Simulation summary

As2 Ga1 Nb5 (I4/mcm, No. 140) by r2SCAN → ρλ product along the least favorable axis 22.4 ×10⁻¹⁶ Ω m²
Al3 Ir2 Ni1 Sc1 Zr2 (Amm2, No. 38) by r2SCAN → spectral position of the reflectivity minimum 620 nm, reflectance at the local minimum of the reflection spectrum 52 %
Ca1 H1 Sb1 Zn1 (P3m1, No. 156) by HSE06 → computed minimum direct band gap 2.52 eV, computed band gap in the presence of spin-orbit coupling 1.32 eV, computed minimum direct band gap with spin-orbit coupling 2.27 eV
Cu1 O2 Se2 Sr2 Zn1 (P3m1, No. 156) by r2SCAN → Bader partial charge averaged over Sr sites 1.56 e, Bader partial charge averaged over Cu sites 0.64 e, Bader partial charge averaged over Zn sites 0.93 e, Bader partial charge averaged over O sites -1.38 e, Bader partial charge averaged over Se sites -0.97 e
Ba1 Rh9 Y2 (R$\bar{3}$m, No. 166) by r2SCAN → enthalpy of formation -0.42 eV/atom
Hf1 Ir2 Si1 (Cmcm, No. 63) by r2SCAN → optical dielectric constant (real part, 633 nm) 10, imaginary part of the relative permittivity at 633 nm 16
Ca3 In2 Zn4 (C2/m, No. 12) by r2SCAN → reflectance at 450 nm 53 %, reflectance at 550 nm 63 %, reflectance at 633 nm 68 %, reflectance at 650 nm 70 %
γ-Cu$_{9}$In$_{4}$ by r2SCAN → minimum Cu–Cu interatomic distance 2.49 Å, Cu–In nearest-neighbor distance 2.58 Å
Al3 Nb2 Pd1 (P6$_{3}$/mmc, No. 194) by r2SCAN → unscreened free-electron (Drude) plasma energy 2.95 eV, smallest eigenvalue of the unscreened plasma frequency tensor 2.17 eV, lowest plasmon energy ħω_pl 19.49 eV, solar absorptance of an opaque sample 42 %, visible transmittance T$_{vis}$ at a film thickness of 10 nm 21 %, width of the hyperbolic region 0.00 eV
Sr3PbS4 (Pmmm) by r2SCAN + spin-orbit coupling → valence-band spin splitting 0.00 meV, valence-band spin-splitting coefficient α 0.00 eV Å, spin splitting of the conduction band 0.00 meV, spin-splitting coefficient α for conduction electrons 0.00 eV Å
Co1 Ni9 Zn2 (P4/mmm, No. 123) by r2SCAN → interband imaginary permittivity ε″ at 3 eV 10, interband imaginary permittivity ε″ at 5 eV 5.5
filled skutterudite BaFe$_{4}$Sb$_{12}$, Mössbauer hyperfine parameters of 121Sb by r2SCAN → chemical isomer shift of antimony with respect to InSb -0.63 mm/s, Mössbauer quadrupole coupling of antimony 7.62 mm/s, electric field gradient V$_{zz}$ at Sb -17.4 ×10²¹ V/m², Sb-site field-gradient asymmetry parameter 0.39
Au2 Mg1 O4 Pt1 (P2/m, No. 10) by r2SCAN → elastic stiffness C44 28.1 GPa, elastic stiffness C55 29.4 GPa, elastic stiffness C66 53.2 GPa, elastic stiffness C15 0.6 GPa, elastic stiffness C25 -4.0 GPa, elastic stiffness C35 -1.9 GPa
La3Cr2N6 (I4/mmm) by r2SCAN → Bader partial charge averaged over La sites 1.89 e, Bader partial charge averaged over Cr sites 1.64 e, Bader partial charge averaged over N sites -1.49 e
Co2FeF8 (Fmm2) by r2SCAN+U → 3d-projected electron count per Co site in the occupied bands 6.9, occupied Co 3d band centre relative to the VBM -3.74 eV, 3d-projected electron count per Fe site in the occupied bands 5.5, occupied Fe 3d band centre relative to the VBM -6.36 eV, 2p-projected electron count per F site in the occupied bands 5.7, occupied F 2p band centre relative to the VBM -3.58 eV
Au1 La1 Te2 (P$\bar{4}$2$_{1}$m, No. 113) by r2SCAN+rVV10 → m*$_{DOS}$ (electrons) 0.24 m₀, effective density of states for electrons at T = 300 K 2.9e+18 cm^-3, spacing of the two lowest CBs 1.11 eV, hole effective mass m$_{p}$* 0.44 m₀, hole DOS effective mass 0.73 m₀, valence-band effective DOS at 300 K 1.6e+19 cm^-3
Ca1 Ir2 Zr1 (P4/mmm, No. 123) by r2SCAN → mean Ca Bader volume 12.5 Å^3, mean Zr Bader volume 11.9 Å^3, mean Ir Bader volume 25.5 Å^3
Ce2Te4O11Cl2 (P-1) by r2SCAN → computed hydrostatic deformation potential of the gap (dE_g/dlnV) -1.01 eV, computed direct band gap deformation potential ∂E$_{g}$,dir/∂ln V -1.07 eV
As2 Ba1 O8 Sc1 (C2/m, No. 12) by r2SCAN → barium 5d density of states at the Fermi energy per eV per barium atom 0.018, scandium 3d density of states at the Fermi energy per eV per scandium atom 0.039, arsenic 4s density of states at the Fermi energy per eV per arsenic atom 0.00, arsenic 4p density of states at the Fermi energy per eV per arsenic atom 0.007, oxygen 2p density of states at the Fermi energy per eV per oxygen atom 0.52
K3Mn2GeCl9 (P-3m1) by r2SCAN+U+rVV10 shifted to the HSE06 gap → n(E ⊥ c) at 589 nm 1.91, n$_{c}$(589 nm) 1.90
Ag3 Ba2 Pd1 Sn4 (P$\bar{4}$m2, No. 115) by r2SCAN → ρλ product along the least favorable axis 52.0 ×10⁻¹⁶ Ω m²
Mn1 O8 P2 Zn2 (P$\bar{1}$, No. 2) by r2SCAN+U → electric field gradient V$_{zz}$ at Zn -1.89 ×10²¹ V/m², Zn-site field-gradient asymmetry parameter 0.83, Zn quadrupolar coupling magnitude 5.58 MHz, frequency of the uppermost Zn NQR line 1.52 MHz, electric field gradient V$_{zz}$ at Mn 13.4 ×10²¹ V/m², Mn-site field-gradient asymmetry parameter 0.38
TlAlTe2 (C2/m) by r2SCAN+rVV10 shifted to the HSE06 gap → computed onset energy in excess of the band gap E$_{g}$ 0.76 eV, direct optical absorption onset E$_{onset}$ at 10 μm⁻¹ 2.46 eV, α$_{direct}$ at λ = 589 nm 1.3 per μm, η$_{max}$ of an ideal 0.5 μm thick solar cell (direct transitions only) 17.1 %
Ac1 Li1 N4 Zr2 (Cmcm, No. 63) by r2SCAN → electric field gradient V$_{zz}$ at Zr -5.41 ×10²¹ V/m², Zr-site field-gradient asymmetry parameter 0.68, Zr quadrupolar coupling magnitude 23.0 MHz, frequency of the uppermost Zr NQR line 6.42 MHz
In2 Mn1 S2 Se2 (C2, No. 5) by r2SCAN+rVV10 → pressure derivative of the band gap 10.2 meV/GPa, computed hydrostatic deformation potential of the gap (dE_g/dlnV) -0.35 eV, computed direct band gap deformation potential ∂E$_{g}$,dir/∂ln V -0.35 eV, logarithmic volume derivative of the magnetic moment 0.04, hydrostatic bulk modulus 34.8 GPa
CaAgGa2 (Cmcm) by r2SCAN → shear modulus of elasticity 40.5 GPa, Young modulus 101 GPa, Poisson ratio (ν) 0.24, crystal density 5.97 g/cm³, hydrostatic bulk modulus 64.5 GPa, elastic anisotropy index Aᵁ 0.18
Br5 Cs1 Mn1 Tl2 (I4/mcm, No. 140) by r2SCAN+U+rVV10 → magnitude of m$_{s}$(Mn) with SOC 4.40 μ_B
Cs6 O6 U1 (R$\bar{3}$, No. 148) by r2SCAN+rVV10 shifted to the HSE06 gap → refractive index in the long-wavelength limit 1.87, electronic dielectric constant 3.49, index of refraction at 589 nm 1.91, optical birefringence (λ → ∞) 0.016, optical birefringence at 589 nm 0.019, constringence 29
Al6 Gd2 Pt1 Si4 (R$\bar{3}$m, No. 166) by r2SCAN → logarithmic volume derivative of the magnetic moment 0.04, hydrostatic bulk modulus 90.8 GPa
InSbS3 (Pnma) by r2SCAN+rVV10 → mean In Bader volume 15.0 Å^3, mean Sb Bader volume 23.2 Å^3, mean S Bader volume 26.7 Å^3
As1 Au6 Si1 Sr2 (Pmmn, No. 59) by r2SCAN → 5d-projected electron count per Au site in the occupied bands 9.7, occupied Au 5d band center relative to the Fermi level -4.87 eV, 3p-projected electron count per Si site in the occupied bands 3.3, occupied Si 3p band center relative to the Fermi level -4.20 eV, 4s-projected electron count per As site in the occupied bands 1.8, occupied As 4s band center relative to the Fermi level -11.67 eV
Ba4 Bi1 Br2 P1 (P2/m, No. 10) by r2SCAN shifted to the HSE06 gap + spin-orbit coupling → computed onset energy in excess of the band gap E$_{g}$ 0.15 eV, direct optical absorption onset E$_{onset}$ at 10 μm⁻¹ 2.01 eV, α$_{direct}$ at λ = 589 nm 12 per μm, η$_{max}$ of an ideal 0.5 μm thick solar cell (direct transitions only) 27.3 %